Q: What does r2SCAN give for La2YFe9 [R-3m]?
A: The mean Bader effective charge QB of La is 0.94 e, the mean Bader effective charge QB of Y is 1.66 e and the mean Bader effective charge QB of Fe is -0.39 e.

Task: estimate the r2SCAN result for Ga3Ge2PdScY2 [Amm2].
Answer: zz component of the Pd electric-field-gradient tensor in its principal axis system 2.43 ×10²¹ V/m², ηQ(Pd) 0.18, abs(CQ) for Pd 38.8 MHz, maximum palladium nuclear quadrupole resonance (NQR) frequency 11.6 MHz, zz component of the Ge electric-field-gradient tensor in its principal axis system -11.4 ×10²¹ V/m² and ηQ(Ge) 0.03

Task: estimate the r2SCAN result for the 155Gd Mössbauer spectrum of Gd2AuGe [Amm2].
Answer: average isomer shift relative to the SmPd3 source 0.38 mm/s

Task: estimate the r²SCAN+U result for LuFe4Cm3O12 [Pm].
Answer: total magnetization 7 μB per formula unit and magnetisation μ0M 0.35 T

Task: estimate the r2SCAN result for Ag3F8Ti [C222].
Answer: Fermi-level DOS projected onto Ag 4d orbitals (per eV per Ag atom) 1.06, Fermi-level DOS projected onto Ti 3d orbitals (per eV per Ti atom) 0.067 and Fermi-level DOS projected onto F 2p orbitals (per eV per F atom) 0.17

Q: What does r²SCAN+rVV10 give for C8H7O9Tb [P-1]?
A: The minimum hydrogen–oxygen bond distance d_min is 0.98 Å, the minimum hydrogen–carbon bond distance d_min is 1.09 Å, the minimum carbon–oxygen bond distance d_min is 1.23 Å and the minimum terbium–oxygen bond distance d_min is 2.28 Å.

Q: What does r²SCAN shifted to the HSE06 gap give for Ag2HfS3 [Cmce]?
A: The calculated optical absorption onset relative to Eg is 0.36 eV, the E_onset (direct absorption, α = 10/μm) is 2.58 eV, the direct absorption coefficient at 589 nm is 0.00 per μm and the limiting efficiency of a 0.5-micrometre-thick solar cell based on the direct absorption spectrum is 13.2 %.

Q: What does r2SCAN give for B2CoNb2 [Immm]?
A: The spectral reflectance R(λ) at 450 nm is 47 %, the spectral reflectance R(λ) at 550 nm is 52 %, the spectral reflectance R(λ) at 633 nm is 52 % and the spectral reflectance R(λ) at 650 nm is 53 %.

Q: What does r2SCAN give for Mo2Nb2V [R-3m]?
A: The electron occupation of the 4d subshell per niobium atom is 4.3, the EF-referenced center of mass of the occupied Nb 4d partial DOS is -2.08 eV, the electron occupation of the 3d subshell per vanadium atom is 3.8, the EF-referenced center of mass of the occupied V 3d partial DOS is -1.53 eV, the electron occupation of the 4d subshell per molybdenum atom is 5.3 and the EF-referenced center of mass of the occupied Mo 4d partial DOS is -2.07 eV.

Task: estimate the r2SCAN result for Al2Ba3Ni2 [Pbcm].
Answer: zz component of the Ni electric-field-gradient tensor in its principal axis system -3.54 ×10²¹ V/m², ηQ(Ni) 0.99, abs(CQ) for Ni 13.9 MHz and maximum nickel nuclear quadrupole resonance (NQR) frequency 7.98 MHz

Task: estimate the r2SCAN result for As2CaRb2Sr [P-4m2].
Answer: r²SCAN energy gap without spin-orbit interaction 1.60 eV

Task: estimate the r2SCAN result for perovskite-type BCeRh3.
Answer: average Bader volume per Ce atom 17.2 Å³, average Bader volume per Rh atom 16.9 Å³ and average Bader volume per B atom 6.7 Å³